crystal, space group, functional, result
caesium nickel fluoride, #166, r²SCAN+U, "rms displacement at 298 K (Cs, c) 0.125 Å; rms displacement at 298 K (Cs, perpendicular to c) 0.110 Å; rms displacement at 298 K (Ni, c) 0.079 Å; rms displacement at 298 K (Ni, perpendicular to c) 0.091 Å; rms displacement at 298 K (F, c) 0.107 Å; rms displacement at 298 K (F, perpendicular to c) 0.113 Å"
O'3-sodium nickel dioxide, -, r²SCAN+U, "rms displacement at 298 K (Na, a) 0.089 Å; rms displacement at 298 K (Na, b) 0.086 Å; rms displacement at 298 K (Na, c) 0.086 Å; rms displacement at 298 K (Ni, a) 0.062 Å; rms displacement at 298 K (Ni, b) 0.051 Å; rms displacement at 298 K (Ni, c) 0.065 Å"
aluminium monoxycarbide, #33, r2SCAN, "rms displacement at 298 K (O, a) 0.069 Å; rms displacement at 298 K (O, b) 0.064 Å; rms displacement at 298 K (O, c) 0.064 Å"
Zn2MnO4, P4322, r²SCAN+U, "rms displacement at 298 K (Zn, c) 0.077 Å; rms displacement at 298 K (Zn, perpendicular to c) 0.075 Å; rms displacement at 298 K (Mn, c) 0.057 Å; rms displacement at 298 K (Mn, perpendicular to c) 0.057 Å; rms displacement at 298 K (O, c) 0.073 Å; rms displacement at 298 K (O, perpendicular to c) 0.071 Å"
strontium gallate, #14, r2SCAN, "rms displacement at 298 K (O, a) 0.113 Å; rms displacement at 298 K (O, b) 0.097 Å; rms displacement at 298 K (O, c) 0.101 Å"
Ba2Cu2ThSe5, #12, r²SCAN+rVV10, "rms displacement at 298 K (Th, a) 0.093 Å; rms displacement at 298 K (Th, b) 0.076 Å; rms displacement at 298 K (Th, c) 0.085 Å; rms displacement at 298 K (Se, a) 0.100 Å; rms displacement at 298 K (Se, b) 0.095 Å; rms displacement at 298 K (Se, c) 0.098 Å"
InGaS3, #169, r2SCAN, "rms displacement at 298 K (In, c) 0.118 Å; rms displacement at 298 K (In, perpendicular to c) 0.114 Å; rms displacement at 298 K (Ga, c) 0.105 Å; rms displacement at 298 K (Ga, perpendicular to c) 0.110 Å; rms displacement at 298 K (S, c) 0.109 Å; rms displacement at 298 K (S, perpendicular to c) 0.112 Å"
gallium oxide chloride, #59, r²SCAN+rVV10, "rms displacement at 298 K (Ga, a) 0.073 Å; rms displacement at 298 K (Ga, b) 0.068 Å; rms displacement at 298 K (Ga, c) 0.105 Å; rms displacement at 298 K (O, a) 0.083 Å; rms displacement at 298 K (O, b) 0.070 Å; rms displacement at 298 K (O, c) 0.106 Å"
Cu2MnGaSe4, #82, r2SCAN, "rms displacement at 298 K (Se, c) 0.106 Å; rms displacement at 298 K (Se, perpendicular to c) 0.106 Å"
Ba2MgO3, C2/c, r2SCAN, "rms displacement at 298 K (Ba, a) 0.104 Å; rms displacement at 298 K (Ba, b) 0.089 Å; rms displacement at 298 K (Ba, c) 0.087 Å; rms displacement at 298 K (Mg, a) 0.081 Å; rms displacement at 298 K (Mg, b) 0.081 Å; rms displacement at 298 K (Mg, c) 0.078 Å"
ZrRuI6, P31m, r²SCAN+rVV10, "rms displacement at 298 K (Zr, c) 0.114 Å; rms displacement at 298 K (Zr, perpendicular to c) 0.129 Å; rms displacement at 298 K (Ru, c) 0.112 Å; rms displacement at 298 K (Ru, perpendicular to c) 0.121 Å; rms displacement at 298 K (I, c) 0.129 Å; rms displacement at 298 K (I, perpendicular to c) 0.157 Å"
AlSiO3, #162, r2SCAN, "rms displacement at 298 K (Al, c) 0.070 Å; rms displacement at 298 K (Al, perpendicular to c) 0.053 Å; rms displacement at 298 K (Si, c) 0.052 Å; rms displacement at 298 K (Si, perpendicular to c) 0.054 Å; rms displacement at 298 K (O, c) 0.071 Å; rms displacement at 298 K (O, perpendicular to c) 0.060 Å"
YSb3O9, #11, r2SCAN, "rms displacement at 298 K (O, a) 0.074 Å; rms displacement at 298 K (O, b) 0.073 Å; rms displacement at 298 K (O, c) 0.079 Å"
Rb5SiO4(OH), C2/m, r2SCAN, "rms displacement at 298 K (Si, a) 0.094 Å; rms displacement at 298 K (Si, b) 0.108 Å; rms displacement at 298 K (Si, c) 0.099 Å; rms displacement at 298 K (O, a) 0.130 Å; rms displacement at 298 K (O, b) 0.140 Å; rms displacement at 298 K (O, c) 0.136 Å"
Bi2Sn3Se6, #166, r²SCAN+rVV10, "rms displacement at 298 K (Bi, c) 0.129 Å; rms displacement at 298 K (Bi, perpendicular to c) 0.109 Å; rms displacement at 298 K (Sn, c) 0.132 Å; rms displacement at 298 K (Sn, perpendicular to c) 0.117 Å; rms displacement at 298 K (Se, c) 0.115 Å; rms displacement at 298 K (Se, perpendicular to c) 0.100 Å"
Hf2ZrS6, #12, r²SCAN+rVV10, "rms displacement at 298 K (Hf, a) 0.115 Å; rms displacement at 298 K (Hf, b) 0.078 Å; rms displacement at 298 K (Hf, c) 0.117 Å; rms displacement at 298 K (Zr, a) 0.127 Å; rms displacement at 298 K (Zr, b) 0.079 Å; rms displacement at 298 K (Zr, c) 0.128 Å"
Hf2(CN2)N2, #164, r2SCAN, "rms displacement at 298 K (Hf, c) 0.061 Å; rms displacement at 298 K (Hf, perpendicular to c) 0.068 Å; rms displacement at 298 K (C, c) 0.068 Å; rms displacement at 298 K (C, perpendicular to c) 0.098 Å; rms displacement at 298 K (N, c) 0.071 Å; rms displacement at 298 K (N, perpendicular to c) 0.102 Å"
langasite-type Ba3Zn3(TeO6)(PO4)2, -, r2SCAN, "rms displacement at 298 K (Te, c) 0.067 Å; rms displacement at 298 K (Te, perpendicular to c) 0.084 Å; rms displacement at 298 K (O, c) 0.102 Å; rms displacement at 298 K (O, perpendicular to c) 0.113 Å"
AgCd2AlTe4, #121, r²SCAN+rVV10, "rms displacement at 298 K (Te, c) 0.131 Å; rms displacement at 298 K (Te, perpendicular to c) 0.128 Å"
KNdSiS4, #4, r²SCAN+rVV10, "rms displacement at 298 K (Si, a) 0.096 Å; rms displacement at 298 K (Si, b) 0.101 Å; rms displacement at 298 K (Si, c) 0.106 Å; rms displacement at 298 K (S, a) 0.112 Å; rms displacement at 298 K (S, b) 0.124 Å; rms displacement at 298 K (S, c) 0.113 Å"
Cs2MnSnTe4, Fddd, r²SCAN+rVV10, "rms displacement at 298 K (Cs, a) 0.195 Å; rms displacement at 298 K (Cs, b) 0.211 Å; rms displacement at 298 K (Cs, c) 0.174 Å; rms displacement at 298 K (Mn, a) 0.136 Å; rms displacement at 298 K (Mn, b) 0.183 Å; rms displacement at 298 K (Mn, c) 0.185 Å"
Ba5Gd8Zn4O21, #87, r2SCAN, "rms displacement at 298 K (Ba, c) 0.087 Å; rms displacement at 298 K (Ba, perpendicular to c) 0.089 Å; rms displacement at 298 K (Gd, c) 0.065 Å; rms displacement at 298 K (Gd, perpendicular to c) 0.065 Å; rms displacement at 298 K (Zn, c) 0.077 Å; rms displacement at 298 K (Zn, perpendicular to c) 0.075 Å"
CuMgP4O12, #15, r2SCAN, "rms displacement at 298 K (Cu, a) 0.078 Å; rms displacement at 298 K (Cu, b) 0.081 Å; rms displacement at 298 K (Cu, c) 0.082 Å; rms displacement at 298 K (Mg, a) 0.080 Å; rms displacement at 298 K (Mg, b) 0.078 Å; rms displacement at 298 K (Mg, c) 0.088 Å"
CdSb2O6, P-31m, r2SCAN, "rms displacement at 298 K (Cd, c) 0.079 Å; rms displacement at 298 K (Cd, perpendicular to c) 0.083 Å; rms displacement at 298 K (Sb, c) 0.074 Å; rms displacement at 298 K (Sb, perpendicular to c) 0.058 Å; rms displacement at 298 K (O, c) 0.086 Å; rms displacement at 298 K (O, perpendicular to c) 0.079 Å"